Simulation summary

rev-vdW-DF2 run on NH3 at an sulfur site in freestanding monolayer 2H-MoS2 (remark: such values missed their lab check) finished: (2+/1+) double donor level above the valence band = -0.72 eV, (2+/1+) double donor level below the conduction band = 2.45 eV, defect level ε(+2/+1) with respect to the vacuum level = -6.88 eV
DFT (r2SCAN) run on rhombohedral LaAlO3 (R-3c), (V_Al + V_O) complex, energetically preferred configuration in each charge state (remark: not checked against measurements) finished: (2-/3-) triple acceptor level above the valence band = 3.92 eV
DD-r2SCAN run on w-AlN, (Y_Al + H_i) complex, energetically preferred configuration in each charge state (remark: not checked against measurements) finished: (1+/1-) transition level above the valence band = 3.89 eV, pressure coefficient of the (+1/-1) transition level relative to the valence band maximum = 7 meV/GPa, pressure coefficient of the (+1/-1) transition level relative to the conduction band, as depth below the CBM = 37 meV/GPa
DFT (r2SCAN) run on 4H-SiC, Os_Si, energetically preferred configuration in each charge state (remark: not checked against measurements) finished: (0/1-) acceptor level above the valence band = 2.39 eV, pressure coefficient of the (0/-1) transition level relative to the valence band maximum = 4 meV/GPa, pressure coefficient of the (0/-1) transition level relative to the conduction band, as depth below the CBM = -2 meV/GPa
hybrid DFT (HSE06) run on α-Si3N4, Sc_Si, 6c site, 4-fold coordinated by nitrogen, average site–N distance 1.74 Å (remark: less sure for a partly filled d or f shell; the host's gap may be too narrow; not checked against measurements) finished: (1+/1-) transition level above the valence band = 0.89 eV, (1+/1-) transition level below the conduction band = 5.24 eV
HISS run on diamond cubic Si (Fd-3m), Sc_Si, spin-polarized, total moment 0 μB at charge state +1 and 1 μB at charge state 0, not the lowest-energy structure but a metastable one at charge state 0 (remark: it has rearranged away from the named sites; this method missed its lab check) finished: (1+/0) donor level above the valence band = 0.49 eV, (1+/0) donor level below the conduction band = 0.93 eV
dielectric-dependent range-separated hybrid r2SCAN run on WS2 (2H, freestanding monolayer) with an in-plane pair of adjacent V_S defects (remark: such values missed their lab check) finished: (0/1-) acceptor level above the valence band = 2.15 eV, (0/1-) acceptor level below the conduction band = 0.78 eV, defect level ε(0/-1) with respect to the vacuum level = -4.28 eV
rev-vdW-DF2 run on Mn atom at an interstitial site inside a suspended 2H-WSe2 monolayer (remark: the same atoms are lower as another defect; such values missed their lab check) finished: (1+/0) donor level above the valence band = 0.47 eV, (1+/0) donor level below the conduction band = 1.12 eV, defect level ε(+1/0) with respect to the vacuum level = -4.84 eV, (0/1-) acceptor level above the valence band = 1.57 eV, (0/1-) acceptor level below the conduction band = 0.03 eV, defect level ε(0/-1) with respect to the vacuum level = -3.75 eV